Within PBEsol, Mn3RuIn4Sn4 (space group P4) is found to have a density ρ of 8.567 g/cm^3, an average distance from each atom to its closest neighbor of 2.717 Å, an a-axis lattice constant of 6.541 Å, a lattice constant c of 5.435 Å, a mean separation ⟨d⟩ between ruthenium and its 10 closest neighbors of 2.762 Å and a mean separation ⟨d⟩ between manganese and its 10 closest neighbors of 2.766 Å. Fr9Bi2Sb (space group Immm) was studied in HSE06, where its density ρ equals 6.426 g/cm^3, its average distance from each atom to its closest neighbor equals 4.103 Å, its a-axis lattice constant equals 6.765 Å, its lattice constant b equals 9.581 Å, its lattice constant c equals 20.31 Å and its mean separation ⟨d⟩ between bismuth and its 8 closest neighbors equals 4.176 Å. V2SnPtS7Te (space group Cm) was studied in r²SCAN, where its density ρ equals 4.959 g/cm^3, its average distance from each atom to its closest neighbor equals 2.401 Å, its a-axis lattice constant equals 11.74 Å, its lattice constant b equals 6.995 Å, its lattice constant c equals 7.282 Å and its angle β between the conventional lattice vectors a and c equals 120.7 deg. Within r²SCAN, BaCuCrS3 (space group P21/m) is found to have a density ρ of 4.708 g/cm^3, an average distance from each atom to its closest neighbor of 2.478 Å, an a-axis lattice constant of 7.805 Å, a lattice constant b of 3.808 Å, a lattice constant c of 8.749 Å and an angle β between the conventional lattice vectors a and c of 108.7 deg. Within PBEsol, MgPb3Te2SSe (space group P1) is found to have a density ρ of 7.490 g/cm^3, an average distance from each atom to its closest neighbor of 2.908 Å, a mean separation ⟨d⟩ between sulfur and its 6 closest neighbors of 2.932 Å and a mean separation ⟨d⟩ between tellurium and its 6 closest neighbors of 3.129 Å. Within r²SCAN, Mo4CoGaSe2S6 (space group R3m) is found to have a density ρ of 5.667 g/cm^3, an average distance from each atom to its closest neighbor of 2.254 Å, an a-axis lattice constant of 7.107 Å, a lattice constant c of 17.34 Å, an average distance from S to the nearest atom of 2.202 Å and an average distance from Se to the nearest atom of 2.330 Å. ordered BaSrSi0.5Ge0.5 (space group P-4m2) was studied in HSE06, where its density ρ equals 3.763 g/cm^3, its average distance from each atom to its closest neighbor equals 3.400 Å, its mean separation ⟨d⟩ between silicon and its 8 closest neighbors equals 3.400 Å and its mean separation ⟨d⟩ between germanium and its 8 closest neighbors equals 3.409 Å. PtZn4Co4 (space group Cm) was studied in PBEsol, where its density ρ equals 10.56 g/cm^3, its average distance from each atom to its closest neighbor equals 2.501 Å, its a-axis lattice constant equals 10.91 Å, its lattice constant b equals 3.639 Å, its lattice constant c equals 7.697 Å and its angle β between the conventional lattice vectors a and c equals 134.6 deg. Rb7KH2Cl2Br4 (space group Cm) was studied in HSE06, where its density ρ equals 2.874 g/cm^3, its average distance from each atom to its closest neighbor equals 3.237 Å, its a-axis lattice constant equals 16.28 Å, its lattice constant b equals 9.456 Å, its lattice constant c equals 9.471 Å and its angle β between the conventional lattice vectors a and c equals 125.3 deg. Within r²SCAN, Ir4Pt4CuNi5 (space group P-1) is found to have a density ρ of 17.05 g/cm^3, an average distance from each atom to its closest neighbor of 2.564 Å, an a-axis lattice constant of 5.379 Å, a lattice constant b of 5.873 Å, a lattice constant c of 6.976 Å and a mean separation ⟨d⟩ between copper and its 12 closest neighbors of 2.651 Å. Within r2SCAN+D3(BJ), As2PS6 (space group P-31m) is found to have a density ρ of 3.423 g/cm^3, an average distance from each atom to its closest neighbor of 2.300 Å, an a-axis lattice constant of 5.916 Å, a lattice constant c of 5.972 Å, a mean separation ⟨d⟩ between arsenic and its 6 closest neighbors of 2.499 Å and a mean separation ⟨d⟩ between phosphorus and its 6 closest neighbors of 2.243 Å. Within r²SCAN, V4CrMo4 (space group C2/m) is found to have a density ρ of 8.380 g/cm^3, an average distance from each atom to its closest neighbor of 2.604 Å, an a-axis lattice constant of 9.207 Å, a lattice constant b of 4.267 Å, a lattice constant c of 7.922 Å and an angle β between the conventional lattice vectors a and c of 125.5 deg. Within r²SCAN, Y4CBiSb (space group Cmcm) is found to have a density ρ of 6.318 g/cm^3, an average distance from each atom to its closest neighbor of 2.647 Å, an a-axis lattice constant of 6.810 Å, a lattice constant b of 15.83 Å, a lattice constant c of 6.810 Å and a mean separation ⟨d⟩ between antimony and its 9 closest neighbors of 3.331 Å. Within r²SCAN, BaSrCuO3 (space group C2/c) is found to have a density ρ of 5.881 g/cm^3, an average distance from each atom to its closest neighbor of 2.171 Å, an a-axis lattice constant of 5.450 Å, a lattice constant b of 12.85 Å, a lattice constant c of 5.452 Å and an angle β between the conventional lattice vectors a and c of 95.63 deg. ordered CdSe0.25S0.25Te0.5 (space group I-4) was studied in HSE06, where its density ρ equals 5.461 g/cm^3, its average distance from each atom to its closest neighbor equals 2.649 Å, its a-axis lattice constant equals 6.289 Å, its lattice constant c equals 12.55 Å, its mean separation ⟨d⟩ between selenium and its 4 closest neighbors equals 2.671 Å and its mean separation ⟨d⟩ between sulfur and its 4 closest neighbors equals 2.573 Å. Within r²SCAN, Ti4Ru2Ir (space group P-1) is found to have a density ρ of 9.449 g/cm^3, an average distance from each atom to its closest neighbor of 2.651 Å, an a-axis lattice constant of 5.335 Å, a lattice constant b of 6.906 Å, a lattice constant c of 6.908 Å and a mean separation ⟨d⟩ between iridium and its 8 closest neighbors of 2.682 Å.